Simulation summary

formula & symmetry & system & theory & total spin magnetic moment of the cell [μ_B] & maximum spin magnetic moment on a single atom [μ_B] \\
\hline
UO3 & P212121 & Nb substituting for U, 1 in 8 & PBEsol+U & 1 & 0.554 \\